## the gas-phase dissociative ionization e⁻ + HSCH2CH2SH → HSCH2CH2S + H⁺ + 2 e⁻, parent molecule: 1,2-ethanedithiol
ωB97M-V//ωB97X-D3(BJ) results
remark: not checked against measurements
thermodynamic threshold energy at 0 K: 17.14 eV